Simulation summary

lone Zr adatom on bare anatase TiO2(101) / r²SCAN+rVV10 (remark: the adatom is metastable, as it's lower once it enters or rearranges the surface) / adatom–O bond length (shortest) at the most stable site: 2.01 angstrom / adatom height at the lowest-energy site, relative to the outermost atom of the clean surface: 0.60 angstrom / Bader charge at the preferred adsorption site: 2.00 e / absolute value of the Hirshfeld-projected spin moment on the adatom, most stable site: 0.82 Bohr magnetons